First-principles data

| compound | space group | functional | remark | result |
|---|---|---|---|---|
| InSb3(PO4)6 | Pc, No. 7 | DFT (r2SCAN) | - | b-axis electron effective mass 0.67 m0; electron effective mass me* at 16° from a 0.73 m0; electron effective mass at 16° from the normal to the ab plane 0.88 m0 |
| ScNi4Rh | F-43m, No. 216 | DFT (r2SCAN) | metallic, and in good metals electrons carry most of the heat | Pugh's ratio B/G 2.08; longitudinal sound velocity 6.02 km/s; speed of sound (transverse waves) 3.26 km/s; average sound velocity 3.64 km/s; T_Debye 467 K; minimum lattice thermal conductivity 1.3 W/m-K |
| Ca2BiRhO6 | P2_1/c, No. 14 | DFT (r2SCAN) | - | average Bader charge of Ca 1.60 e; average Bader charge of Bi 2.42 e; average Bader charge of Rh 1.46 e; average Bader charge of O -1.18 e |
| C12H12Br4O2 | C2/c | r²SCAN+rVV10 | - | ΔHf -0.12 eV per atom |